Simulation summary

According to r2SCAN meta-GGA, the Fe-Co-Ru-Al compound FeCoRuAl (F-43m) has an absorption cross section per unit volume of a small sphere in water from 400 to 700 nm of 9.1 μm²/μm³ and an absorption cross section per unit volume of a small sphere in water from 700 to 1350 nm of 3.7 μm²/μm³.
At the r2SCAN meta-GGA level, the Cu-Ag compound Cu2Ag7 (I4/mmm) shows an absorption cross section per unit volume of a small sphere in water from 400 to 700 nm of 41 μm²/μm³ and an absorption cross section per unit volume of a small sphere in water from 700 to 1350 nm of 0.45 μm²/μm³.
According to r2SCAN meta-GGA, LaHfZrIr2 (I-4m2) has an absorption cross section per unit volume of a small sphere in water from 400 to 700 nm of 15 μm²/μm³ and an absorption cross section per unit volume of a small sphere in water from 700 to 1350 nm of 6.0 μm²/μm³.
At the r2SCAN meta-GGA level, the Ca-La-Pt-Ga compound CaLa2Pt4Ga3 (P-4m2) shows an absorption cross section per unit volume of a small sphere in water from 400 to 700 nm of 20 μm²/μm³ and an absorption cross section per unit volume of a small sphere in water from 700 to 1350 nm of 7.8 μm²/μm³.
According to r2SCAN meta-GGA, barium platinum germanide (Ba2PtGe) (P2_1/m) has an absorption cross section per unit volume of a small sphere in water from 400 to 700 nm of 17 μm²/μm³ and an absorption cross section per unit volume of a small sphere in water from 700 to 1350 nm of 5.7 μm²/μm³.
According to r2SCAN meta-GGA, Mg3Hf2In3 (Pmmm) has an absorption cross section per unit volume of a small sphere in water from 400 to 700 nm of 14 μm²/μm³ and an absorption cross section per unit volume of a small sphere in water from 700 to 1350 nm of 4.6 μm²/μm³.
According to r2SCAN meta-GGA, TaNb6Sb (Amm2) has an absorption cross section per unit volume of a small sphere in water from 400 to 700 nm of 12 μm²/μm³ and an absorption cross section per unit volume of a small sphere in water from 700 to 1350 nm of 3.5 μm²/μm³.
According to r2SCAN meta-GGA, the Y-Cu-Zn compound Y2CuZn3 (Pmm2) has an absorption cross section per unit volume of a small sphere in water from 400 to 700 nm of 36 μm²/μm³ and an absorption cross section per unit volume of a small sphere in water from 700 to 1350 nm of 4.6 μm²/μm³.
At the r2SCAN meta-GGA level, Zr3Rh2PtZn3 (P-62m) shows an absorption cross section per unit volume of a small sphere in water from 400 to 700 nm of 13 μm²/μm³ and an absorption cross section per unit volume of a small sphere in water from 700 to 1350 nm of 5.7 μm²/μm³.
According to r2SCAN meta-GGA, the Sc-Hf compound ScHf2 (C2/c) has an absorption cross section per unit volume of a small sphere in water from 400 to 700 nm of 13 μm²/μm³ and an absorption cross section per unit volume of a small sphere in water from 700 to 1350 nm of 5.5 μm²/μm³.
At the r2SCAN meta-GGA level, the Rh-Au-In compound Rh4AuIn5 (P4/mmm) shows an absorption cross section per unit volume of a small sphere in water from 400 to 700 nm of 21 μm²/μm³ and an absorption cross section per unit volume of a small sphere in water from 700 to 1350 nm of 6.4 μm²/μm³.
According to r2SCAN meta-GGA, Ti2GaC (R3m) has an absorption cross section per unit volume of a small sphere in water from 400 to 700 nm of 13 μm²/μm³ and an absorption cross section per unit volume of a small sphere in water from 700 to 1350 nm of 6.2 μm²/μm³.
At the r2SCAN meta-GGA level, AgCu8Se6 (R-3) shows an absorption cross section per unit volume of a small sphere in water from 400 to 700 nm of 11 μm²/μm³ and an absorption cross section per unit volume of a small sphere in water from 700 to 1350 nm of 12 μm²/μm³.
According to r2SCAN meta-GGA, the Hf-Ir-Sn compound Hf2Ir2Sn (P4/mbm) has an absorption cross section per unit volume of a small sphere in water from 400 to 700 nm of 12 μm²/μm³ and an absorption cross section per unit volume of a small sphere in water from 700 to 1350 nm of 3.8 μm²/μm³.
According to r2SCAN meta-GGA, the Nb-Mo-Ir compound Nb4Mo3Ir (Pmmm) has an absorption cross section per unit volume of a small sphere in water from 400 to 700 nm of 11 μm²/μm³ and an absorption cross section per unit volume of a small sphere in water from 700 to 1350 nm of 2.8 μm²/μm³.
At the r2SCAN+rVV10 level, Y6Ge2BiSe3 (C2/m) shows an absorption cross section per unit volume of a small sphere in water from 400 to 700 nm of 14 μm²/μm³ and an absorption cross section per unit volume of a small sphere in water from 700 to 1350 nm of 5.0 μm²/μm³.